Computed values

Compound & Symmetry & System & Functional & Remark & Result \\
\hline
Au2CoSn & P4/mmm & - & WC & - & density of states within about 0.2 eV of the Fermi level 1.255 states/eV per atom; mean Fermi velocity 2.576 10⁵ m/s; spin polarisation near the Fermi level -70.84 %; largest spin moment on one atom 1.574 μB \\
PdCo$_{3}$SiGe$_{3}$ & No. 8 & - & DFT (LDA) & - & density of states within about 0.2 eV of the Fermi level 0.593 states/eV per atom \\
Fe$_{4}$PtPd$_{3}$ & No. 123 & keeping the Fe$_{4}$CoPd$_{3}$ lattice & HISS & - & density of states within about 0.2 eV of the Fermi level 0.258 states/eV per atom; spin polarisation near the Fermi level -32.64 %; largest spin moment on one atom 3.470 μB \\
MgCuZn2O4 & I-42m & at 4 GPa & DFT-PBEsol & - & density of states within about 0.2 eV of the Fermi level 0.622 states/eV per atom; spin polarisation near the Fermi level -94.74 %; largest spin moment on one atom 0.559 μB \\
Cd$_{3}$Se$_{2}$Te & No. 164 & - & rev-vdW-DF2 & - & density of states within about 0.2 eV of the Fermi level 0.266 states/eV per atom; shear modulus (Hill average) 25.41 GPa; Young's modulus (Hill average) 66.71 GPa; Poisson's ratio (Hill average) 0.313; longitudinal speed of sound in a polycrystal 3.662 km/s; transverse speed of sound in a polycrystal 1.912 km/s \\
Fe2Co5Ni2Si & P4/mmm & - & DFT-PBEsol & doubtful & density of states within about 0.2 eV of the Fermi level 1.840 states/eV per atom \\
In$_{4}$NPBi$_{2}$ & No. 156 & - & TM & - & density of states within about 0.2 eV of the Fermi level 0.401 states/eV per atom \\
HfZr$_{2}$Cu & No. 123 & - & DFT (LDA) & - & density of states within about 0.2 eV of the Fermi level 0.754 states/eV per atom; shear modulus (Hill average) 50.10 GPa; Young's modulus (Hill average) 133.2 GPa; elastic constant C11 201.0 GPa; elastic constant C12 74.87 GPa; elastic constant C13 113.7 GPa \\